Calculated properties

[LAK on r²SCAN geometries] amorphous In-Zn oxide (In:Zn = 1:2), O atom (bonded to 2 In and 2 Zn; 2.48 Å from the defect) at interstitial H (charge -1; as a hydroxyl; nearest metals Zn at 2.2 Å, In at 2.5 Å, Zn at 2.5 Å, Zn at 2.6 Å and Zn at 2.7 Å) (remark: such values missed their lab check; a learned potential made the glass; it may ionize in a larger cell; metals trap two of the electrons, and in HSE06 such forms are almost never as stable as charge +1; includes a lasting rearrangement of the glass): C_Q(¹⁷O) = 2.87 MHz
[LAK on r²SCAN geometries] amorphous Ga-Zn oxide (Ga:Zn = 2:1), O atom (bonded to 2 Ga and 1 Zn; to 2 Ga and 2 Zn without the defect; 3.59 Å from the defect) at an O vacancy holding two H (charge 0; as two H on metals; the missing O was bonded to 2 Ga and 2 Zn; nearest metals Zn at 1.7 Å, Ga at 2.0 Å, Ga at 2.2 Å, Zn at 2.4 Å and Zn at 3.5 Å) (remark: such values missed their lab check; a learned potential made the glass): C_Q(¹⁷O) = 4.99 MHz
[HSE06 on r²SCAN geometries] InGaZnO₄ in the amorphous phase, O atom (bonded to 1 In and 2 Ga; 2.90 Å from the defect) at an O vacancy holding two H (charge 0; as one H on metal and a hydroxyl; the missing O was bonded to 3 In; nearest metals In at 2.0 Å, In at 2.2 Å, In at 2.3 Å, Zn at 3.0 Å and In at 3.2 Å) (remark: such values missed their lab check; a learned potential made the glass; includes a lasting rearrangement of the glass): C_Q(¹⁷O) = 5.49 MHz
[HSE06 on r²SCAN geometries] amorphous Ga-Zn oxide (Ga:Zn = 1:1), O atom (bonded to 2 Ga and 1 Zn; 2.67 Å from the defect) (the higher in coupling of 2 such) at an O vacancy (charge 0; the missing O was bonded to 3 Ga; nearest metals Ga at 1.6 Å, Ga at 1.7 Å, Ga at 2.4 Å, Zn at 3.0 Å and Zn at 3.4 Å) (remark: such values missed their lab check; a learned potential made the glass): C_Q(¹⁷O) = 6.94 MHz
[HSE06 on r²SCAN geometries] amorphous In-Zn oxide (In:Zn = 2:1), O atom (bonded to 4 In at 2.11 to 2.28 Å) (the higher in coupling of 2 such), defect-free, quenched sample 4 (remark: such values missed their lab check; a learned potential made the glass): C_Q(¹⁷O) = 2.08 MHz
[HSE06 on r²SCAN geometries] amorphous In-Ga-Zn-O (In:Ga:Zn = 3:1:1), O atom (bonded to 2 In and 2 Ga; 3.01 Å from the defect) at an O vacancy holding two H (charge +2; as one H on metal and a hydroxyl; the missing O was bonded to 2 In and 1 Ga; nearest metals Ga at 1.7 Å, In at 2.3 Å, In at 2.9 Å, In at 3.3 Å and Zn at 3.4 Å) (remark: such values missed their lab check; a learned potential made the glass; includes a lasting rearrangement of the glass): C_Q(¹⁷O) = 4.76 MHz
[LAK on r²SCAN geometries] amorphous oxide of Ga and Zn in the atomic ratio 5:1, O atom (bonded to 3 Ga; 2.71 Å from the defect) at an O vacancy with one H 2.4 Å away (charge -1; as H on metal; the missing O was bonded to 2 Ga and 1 Zn; the metals nearest to the vacant site are Ga at 1.5 Å, Zn at 1.7 Å, Ga at 2.1 Å, Ga at 2.6 Å and Ga at 2.9 Å) (remark: such values missed their lab check; a learned potential made the glass; metals trap two of the electrons): C_Q(¹⁷O) = 5.97 MHz
[HSE06 on r²SCAN geometries] amorphous oxide of In and Zn in the atomic ratio 5:1, O atom (bonded to 2 In and 2 Zn at 2.01 to 2.27 Å), pristine structure from quench run 5 (remark: such values missed their lab check; a learned potential made the glass): C_Q(¹⁷O) = 3.89 MHz
[HSE06 on r²SCAN geometries] amorphous In-Ga-Zn oxide (In:Ga:Zn = 2:1:3), O atom (bonded to 2 In and 2 Zn; 2.94 Å from the defect) at an O vacancy with one H 2.2 Å away (charge -1; as H on metal; the missing O was bonded to 1 Ga and 2 Zn; the metals nearest to the vacant site are In at 1.6 Å, In at 1.8 Å, Ga at 2.5 Å, Zn at 2.6 Å and Zn at 3.2 Å) (remark: such values missed their lab check; a learned potential made the glass; the structure isn't a minimum in HSE06; metals trap two of the electrons, and in HSE06 such forms are almost never as stable as charge +1; includes a lasting rearrangement of the glass): C_Q(¹⁷O) = 2.12 MHz
[HSE06 on r²SCAN geometries] amorphous oxide of In and Ga in the atomic ratio 1:5, O atom (bonded to 2 In and 1 Ga; 3.29 Å from the defect) at interstitial H (charge +1; as a hydroxyl; nearest metals Ga at 2.3 Å, In at 2.4 Å, Ga at 2.5 Å, In at 2.7 Å and Ga at 2.8 Å) (remark: such values missed their lab check; a learned potential made the glass): C_Q(¹⁷O) = 5.03 MHz
[HSE06 on r²SCAN geometries] amorphous oxide of In and Ga in the atomic ratio 1:2, O atom (bonded to 1 In and 2 Ga at 1.91 to 2.15 Å), pristine structure from quench run 5 (remark: such values missed their lab check; a learned potential made the glass): C_Q(¹⁷O) = 3.49 MHz
[LAK on r²SCAN geometries] amorphous In-Ga-Zn-O (In:Ga:Zn = 5:1:3), O atom (bonded to 2 In and 1 Zn; 3.55 Å from the defect) at interstitial H (charge -1; as a hydroxyl; nearest metals Zn at 2.6 Å, Zn at 2.6 Å, In at 2.6 Å, In at 2.6 Å and Ga at 2.7 Å) (remark: such values missed their lab check; a learned potential made the glass; metals trap two of the electrons, and in HSE06 such forms are almost never as stable as charge +1; includes a lasting rearrangement of the glass): C_Q(¹⁷O) = 5.12 MHz
[DFT-r2SCAN] amorphous oxide of Ga and Zn in the atomic ratio 1:5, O atom (bonded to 1 Ga and 3 Zn at 1.87 to 2.08 Å), pristine structure from quench run 6 (remark: such values missed their lab check; a learned potential made the glass): C_Q(¹⁷O) = -2.86 MHz, η (EFG) = 0.53
[DFT-r2SCAN] amorphous oxide of Ga and Zn in the atomic ratio 1:2, O atom (bonded to 1 Ga and 2 Zn at 1.85 to 1.94 Å), pristine structure from quench run 5 (remark: such values missed their lab check; a learned potential made the glass): C_Q(¹⁷O) = 4.11 MHz, η (EFG) = 0.57
[DFT-r2SCAN] amorphous In-Ga-Zn-O (In:Ga:Zn = 3:2:1), O atom (bonded to 1 In and 2 Ga at 1.87 to 2.07 Å), pristine structure from quench run 3 (remark: such values missed their lab check; a learned potential made the glass; the sign means little, as η is near 1): C_Q(¹⁷O) = -4.78 MHz, η (EFG) = 0.90
[LAK on r²SCAN geometries] amorphous oxide of In and Zn in the atomic ratio 1:3, O atom (bonded to 4 Zn; 3.44 Å from the defect) at an O vacancy (charge +2; the missing O was bonded to 1 In and 3 Zn; nearest metals Zn at 2.1 Å, Zn at 2.1 Å, In at 2.5 Å, Zn at 2.8 Å and In at 3.3 Å) (remark: such values missed their lab check; a learned potential made the glass): C_Q(¹⁷O) = -1.67 MHz
[DFT-r2SCAN] amorphous In-Ga-Zn oxide (In:Ga:Zn = 1:3:6), O atom (bonded to 1 In, 1 Ga and 2 Zn; to 1 In, 1 Ga and 1 Zn without the defect; 3.22 Å from the defect) at an O vacancy holding one H (charge -1; as H on metal; the missing O was bonded to 1 In, 1 Ga and 2 Zn; nearest metals Zn at 1.5 Å, Ga at 1.7 Å, Zn at 2.0 Å, In at 2.6 Å and Ga at 3.5 Å) (remark: such values missed their lab check; a learned potential made the glass; metals trap two of the electrons, and in HSE06 such forms are almost never as stable as charge +1): C_Q(¹⁷O) = 3.31 MHz, η (EFG) = 0.25
[HSE06 on r²SCAN geometries] amorphous In-Ga-Zn-O (In:Ga:Zn = 10:1:1), O atom (bonded to 4 In at 2.06 to 2.25 Å), pristine structure from quench run 5 (remark: such values missed their lab check; a learned potential made the glass; the sign means little, as η is near 1): C_Q(¹⁷O) = 1.62 MHz
[LAK on r²SCAN geometries] amorphous In-Ga-Zn-O (In:Ga:Zn = 1:4:1), O atom (bonded to 3 Ga; 3.67 Å from the defect) at interstitial H (charge +1; as a hydroxyl; nearest metals Ga at 2.3 Å, Ga at 2.4 Å, Ga at 2.7 Å, Ga at 3.0 Å and Ga at 3.0 Å) (remark: such values missed their lab check; a learned potential made the glass): C_Q(¹⁷O) = 4.59 MHz
[DFT-r2SCAN] amorphous oxide of In and Zn in the atomic ratio 1:5, O atom (bonded to 1 In and 3 Zn; to 1 In and 4 Zn without the defect; 3.05 Å from the defect) at interstitial H (charge -1; as H on metal; nearest metals Zn at 1.6 Å, Zn at 1.8 Å, Zn at 2.2 Å, Zn at 3.3 Å and Zn at 3.3 Å) (remark: such values missed their lab check; a learned potential made the glass; usually not the lowest form at this charge; includes a lasting rearrangement of the glass; the sign means little, as η is near 1): C_Q(¹⁷O) = 1.65 MHz, η (EFG) = 0.95
[DFT-r2SCAN] amorphous In-Ga-Zn-O (In:Ga:Zn = 2:1:2), O atom (bonded to 1 In and 2 Ga; 2.70 Å from the defect) at an O vacancy (charge 0; the missing O was bonded to 2 Ga and 1 Zn; nearest metals Ga at 1.3 Å, Zn at 1.9 Å, Ga at 2.7 Å, Zn at 2.8 Å and In at 3.4 Å) (remark: such values missed their lab check; a learned potential made the glass; includes a lasting rearrangement of the glass): C_Q(¹⁷O) = 5.82 MHz, η (EFG) = 0.63
[HSE06 on r²SCAN geometries] amorphous oxide of In and Ga in the atomic ratio 3:1, O atom (bonded to 3 In; 3.77 Å from the defect) at an O vacancy (charge 0; the missing O was bonded to 3 In and 1 Ga; nearest metals In at 1.7 Å, In at 2.0 Å, Ga at 2.4 Å, In at 2.7 Å and In at 3.6 Å) (remark: such values missed their lab check; a learned potential made the glass): C_Q(¹⁷O) = 4.81 MHz
[LAK on r²SCAN geometries] amorphous In-Ga-Zn oxide (In:Ga:Zn = 3:1:2), O atom (of a hydroxyl; neighbours In at 2.08 Å (which has 6 O), In at 2.13 Å (6 O), Zn at 2.15 Å (5 O); H at 1.005 Å; 1.01 Å from the defect) at interstitial H (charge +1; as a hydroxyl; nearest metals In at 2.5 Å, Ga at 2.5 Å, In at 2.6 Å, In at 2.7 Å and Zn at 2.8 Å) (remark: such values missed their lab check; a learned potential made the glass): C_Q(¹⁷O) = -4.57 MHz, η (EFG) = 0.51
[HSE06 on r²SCAN geometries] Ga₂O₃ in the amorphous phase, O atom (bonded to 3 Ga at 1.82 to 1.95 Å), pristine structure from quench run 5 (remark: such values missed their lab check; a learned potential made the glass): C_Q(¹⁷O) = 6.72 MHz